Na6Fe3(PO4)4 in P-1 was studied in r²SCAN+U (remark: without LO-TO splitting), where its ω$_{max}$(Γ) equals 1118 cm^-1.
Within r²SCAN+rVV10, SrHf$_{3}$S$_{6}$ in No. 12 is found to have a density of 5.71 g cm⁻³, an E$_{hull}$ (compound itself excluded from the hull) of 6 meV/atom, an atomization energy per atom of 6.00 eV/atom and an electronic DOS g(E$_{F}$) of 0.33 per eV per atom.
Within HSE06, LaInO$_{3}$ in No. 185 is found to have a computed electronic band gap of 3.67 eV.
Within r2SCAN, ScAg$_{2}$In in No. 225 is found to have a density of 8.15 g cm⁻³, an E$_{hull}$ (compound itself excluded from the hull) of -34 meV/atom, an atomization energy per atom of 3.38 eV/atom and an electronic DOS g(E$_{F}$) of 0.38 per eV per atom.
Li3Hf3Ta2Co5Ge5 in C2 (temperature: 600, bands: hse06, doping: 21) was studied in r²SCAN's bands fitted to HSE06's (with spin-orbit coupling), where its HSE06+SOC band gap of the bands used (negative for band overlap) equals 1.64 eV.
CdIn$_{2}$SnP$_{4}$ in No. 82 was studied in r2SCAN, where its density equals 4.74 g cm⁻³, its E$_{hull}$ (compound itself excluded from the hull) equals 7 meV/atom and its atomization energy per atom equals 3.11 eV/atom.
Within r2SCAN, HfB in No. 141 is found to have an incompressibility of 203 GPa.
Within r2SCAN, a (101)-oriented surface of CaMg$_{2}$Rh in No. 62 is found to have a surface energy of 0.85 J/m^2.